Calculated properties

We ran r2SCAN on a-Al0.51Mg0.29Y0.2O0.94N0.28 (remark: a learned potential made the glass) and found that its low-frequency dielectric constant is 10.5.
We ran r²SCAN+rVV10 on a-Te90As5S5 (remark: a learned potential made the glass) and found that its density (d) is 5.586 g/cm3, its elastic modulus (E) is 18.7 GPa, its average atomic coordination is 2.29, its average distance between bonded atoms is 2.797 angstrom and its formation energy E_f is 0.117 eV per atom.
We ran r²SCAN with HSE06's shift on a-Se95Ge5 (remark: a learned potential made the glass) and found that its index of refraction at 1550 nm is 2.599.
When a-Nb2O5-GeO2-TiO2 (molar ratio 30.7:52.3:17) is calculated with r²SCAN+rVV10 (remark: a learned potential made the glass), the density (d) is 3.973 g/cm3, the elastic modulus (E) is 59.1 GPa, the mean cationic coordination number ⟨CN⟩ is 4.85, the average distance between bonded atoms is 1.866 angstrom and the formation energy E_f is -2.46 eV per atom.
We ran a learned potential on amorphous Al43Si40La17 oxynitride with 32% N and found that its mass per unit volume is 3.635 g/cm3, its atomic density (N) is 78.26 atoms/nm³ and its mean cationic coordination number is 4.643.
We ran r²SCAN+rVV10 on amorphous Ge27Se56Te17 (remark: a learned potential made the glass) and found that its density (d) is 4.417 g/cm3, its elastic modulus (E) is 15.5 GPa, its average atomic coordination is 2.55, its average distance between bonded atoms is 2.439 angstrom and its formation energy E_f is -0.130 eV per atom.
When Mo79Ti21 metallic glass is calculated with r2SCAN (remark: a learned potential made the glass), the density (d) is 8.791 g/cm3, the average atomic coordination is 13.0, the average distance between bonded atoms is 2.896 angstrom and the formation energy E_f is 0.225 eV per atom.
When a-SiO2-SrO-Al2O3 (molar ratio 64.8:25.3:9.9) is calculated with r²SCAN+rVV10 (remark: a learned potential made the glass), the density (d) is 2.960 g/cm3, the elastic modulus (E) is 66.2 GPa, the mean cationic coordination number ⟨CN⟩ is 4.76, the average distance between bonded atoms is 2.000 angstrom and the formation energy E_f is -3.13 eV per atom.
When amorphous La64Si36 oxide is calculated with r²SCAN+rVV10 (remark: a learned potential made the glass), the density (d) is 5.161 g/cm3, the elastic modulus (E) is 76.7 GPa, the mean cationic coordination number ⟨CN⟩ is 6.00, the average distance between bonded atoms is 2.300 angstrom and the formation energy E_f is -3.53 eV per atom.
When a-SnO2-In2O3-ZnO-Ga2O3 (molar ratio 67.9:13.1:13.1:6) is calculated with r²SCAN+rVV10 (remark: a learned potential made the glass), the density (d) is 6.548 g/cm3, the elastic modulus (E) is 128 GPa, the mean cationic coordination number ⟨CN⟩ is 5.66, the average distance between bonded atoms is 2.076 angstrom and the formation energy E_f is -1.77 eV per atom.
We ran a learned potential on amorphous Mg50Si30Al10Ta10 oxide and found that its mass per unit volume is 3.502 g/cm3, its atomic density (N) is 80.65 atoms/nm³ and its mean cationic coordination number is 4.646.
When amorphous Co88P12 is calculated with r2SCAN (remark: a learned potential made the glass), the density (d) is 8.441 g/cm3, the average atomic coordination is 12.3, the average distance between bonded atoms is 2.487 angstrom and the formation energy E_f is -0.00793 eV per atom.
We ran r²SCAN with HSE06's shift on a-Sn₂₇.₃In₇.₃O₆₅.₅ (remark: a learned potential made the glass) and found that its theoretical optical band gap Eg from the Tauc plot is 2.13 eV and its index of refraction at 633 nm is 2.102.
We ran r2SCAN on a-Ta2O5-SiO2-TiO2 (molar ratio 47.1:27.9:25) (remark: a learned potential made the glass) and found that its low-frequency dielectric constant is 14.4.
When a-Ta2O5-HfO2 (molar ratio 48.1:51.9) is calculated with r²SCAN+rVV10 (remark: a learned potential made the glass), the density (d) is 8.003 g/cm3, the elastic modulus (E) is 105 GPa, the mean cationic coordination number ⟨CN⟩ is 5.95, the average distance between bonded atoms is 2.020 angstrom and the formation energy E_f is -3.24 eV per atom.
When a-ZnO-Al2O3-SnO2 (molar ratio 81.3:9.9:8.8) is calculated with r²SCAN with HSE06's shift (remark: a learned potential made the glass), the index of refraction at 633 nm is 1.942.
When amorphous Si37Ge29Te34 is calculated with r²SCAN+rVV10 (remark: a learned potential made the glass), the density (d) is 4.517 g/cm3, the elastic modulus (E) is 47.5 GPa, the average atomic coordination is 3.33, the average distance between bonded atoms is 2.504 angstrom and the formation energy E_f is 0.111 eV per atom.
When amorphous HfO2/Ta2O5-doped ZrO2 (12.5 mol% HfO2 and 4.2 mol% Ta2O5) is calculated with r²SCAN+rVV10 (remark: a learned potential made the glass), the density (d) is 6.312 g/cm3, the elastic modulus (E) is 137 GPa, the mean cationic coordination number ⟨CN⟩ is 6.56, the average distance between bonded atoms is 2.124 angstrom and the formation energy E_f is -3.61 eV per atom.
We ran r2SCAN on a-Se50Te26Ge15As9 (remark: a learned potential made the glass) and found that its low-frequency dielectric constant is 13.7.
We ran r²SCAN with HSE06's shift on a-Si0.53Y0.34Ca0.07Sr0.06O1.3N0.27 (remark: a learned potential made the glass) and found that its theoretical optical band gap Eg from the Tauc plot is 5.12 eV and its index of refraction at 633 nm is 1.797.
When a-ZrO2-SiO2-Y2O3 (molar ratio 53.5:39.6:7) is calculated with r²SCAN+rVV10 (remark: a learned potential made the glass), the density (d) is 4.247 g/cm3, the elastic modulus (E) is 105 GPa, the mean cationic coordination number ⟨CN⟩ is 5.44, the average distance between bonded atoms is 2.017 angstrom and the formation energy E_f is -3.40 eV per atom.
When amorphous La50Lu50 oxynitride with 13% N is calculated with r²SCAN with HSE06's shift (remark: a learned potential made the glass), the theoretical optical band gap Eg from the Tauc plot is 3.54 eV and the index of refraction at 633 nm is 2.159.
We ran r²SCAN+rVV10 on a-SiO2-Al2O3-MgO (molar ratio 57.3:17:25.7) (remark: a learned potential made the glass) and found that its density (d) is 2.649 g/cm3, its elastic modulus (E) is 90.6 GPa, its mean cationic coordination number ⟨CN⟩ is 4.26, its average distance between bonded atoms is 1.778 angstrom and its formation energy E_f is -3.04 eV per atom.
We ran r2SCAN on amorphous Hf43Al26Zr26Y5 oxide (remark: a learned potential made the glass) and found that its low-frequency dielectric constant is 16.6.